Computed values

## (101) surface of α-cristobalite SiO$_2$ with a single-silanol density of 4.9 nm⁻², surface O atom (bonded to Si, and to In of the adsorbate; accepting an H bond from O; 0.4 Å below the adsorbate-free surface's top heavy atom) beside the adsorbed product of the step O-InEt2* + O3 → O-InEt(OOOEt)* (earlier: InEt3 binds at O-H and loses Et as C2H6), adsorbed at a surface density of 0.61 × 10¹⁴ per cm²
r²SCAN+rVV10 results
remark: the product may have lower forms
bond length O-Si: 1.60 Å
bond length O-In (to the adsorbate): 2.06 Å
hydrogen-bond length from H to its acceptor (accepted from O): 2.16 Å